Computed values

[GW (G₀W₀@PBE)] cubic AlAs, -1.2% uniaxial deformation along [001]: theoretical E_g (direct) = 2.699 eV [experiment: unstrained AlAs (cubic, F-43m): smallest direct gap 2.95 eV]
[LDA] HfPtSe₂Te₂, two-dimensional (2D) nanosheet (remark: doubtful: the gap is so narrow that the bands may be crossed or inverted): theoretical E_g (direct) = 0.589 eV
[HSE06@PBE] ordered Mg₀.₇₅Zn₀.₂₅S in P3m1, no. 156: theoretical E_g (direct) = 4.003 eV
[HSE06@PBE] rock-salt MgS in Fm-3m: theoretical E_g (direct) = 4.970 eV
[SCAN] alpha-SnSe (remark: doubtful): theoretical E_g (direct) = 0.898 eV [experiment: smallest direct gap 1.2 eV (orthorhombic, 300 K)]
[r2SCAN] PbBi2Nb2O9 in I4/mmm: theoretical E_g (direct) = 2.525 eV
[HSE06@PBE] GeS2O6 in P21/c: theoretical E_g (direct) = 4.871 eV
[rSCAN] CTiO₄ in I4₁/amd, no. 141: theoretical E_g (direct) = 2.503 eV
[PBE+D3(BJ)] SbVBr₈ in P2, no. 3, (010) biaxial strain, ε = -3%: theoretical E_g (direct) = 0.194 eV
[rev-vdW-DF2] Ge3Si13 in Cm, +2% uniaxial strain along [100]: theoretical E_g (direct) = 0.543 eV
[HSE06@PBE] CsRbSr2I6 in P4/mmm, at 2 GPa: theoretical E_g (direct) = 4.730 eV
[HSE06@PBE] SnCSi₂O₈ in Imm2, no. 44: theoretical E_g (direct) = 4.341 eV